compound; symmetry; case; theory; remark; result
Ga6N3As2Sb; Cm; Ge atom occupying a Ga lattice site (site 4 of 6), substituted fraction x = 1/18; DFT-PBEsol; -; "lattice parameter a 11.93 Å; b-axis lattice constant 3.610 Å; unit-cell parameter c 10.51 Å; average nearest-neighbor distance at the 2-coordinate dopant site 2.361 Å; volume change per atom 0.547 %"
ordered MgSe0.25Te0.75; R3m; Bi atom occupying a Se lattice site, substituted fraction x = 1/4; DFT-PBEsol; -; ΔE_sub 3.2 eV
CuBS2; I-42d; Mo substituting for Cu, 1 in 10; MACE-MPA-0 (machine-learned potential); -; ΔE_sub 2.7 eV
Ag3Sc2; I4/mmm; (110) slab, 7.4 Å slab; DFT-HSE06; -; calculated Eg 0.0 eV
Ga4Mn3YO12; Im-3; -; DFT-HSE06; not the ground state; calculated Eg 4.6 eV
beta-KBH4; -; (001) slab, 9.8 Å slab; PBEsol+D3(BJ); doubtful: it includes the strain energy of another functional's geometry; surface energy γ 0.3 J m-2
ordered Mg0.5Zn0.5S; I-42d; -; DFT-HSE06; -; "calculated largest Eg near the Fermi energy 3.941 eV; calculated ε(lowest unoccupied) − ε(highest occupied) 3.941 eV"
α-quartz SiO2; -; Pb atom occupying a Si lattice site, substituted fraction x = 1/9; DFT-r2SCAN; -; ΔE_sub 7.8 eV